Computed values

r2SCAN+SOC run on (11-20)-oriented Ca1 Cu1 Sb1 surface (P6₃/mmc), d_slab = 4.4 Å finished: E_vac − E_CBM = 2.95 eV
HISS run on (0 1 0)-oriented Fe1 Nb1 O6 Sr2 surface (P2₁/c), d_slab = 5.6 Å (remark: not the ground state) finished: net spin moment = 0.50 μB per atom
LDA run on In5GaP2Sb4 (P1), Cd substituting for In (site 3 of 5), 1 in 10 (remark: doubtful: it includes the strain energy of another functional's geometry) finished: substitution energy E_sub = 0.55 eV
r2SCAN run on Fe1 Ge3 Mn4 (P-31m), point defect Mnᵢ (q = 0), 32-atom supercell, referenced to the pure elements finished: energy of formation = 2.02 eV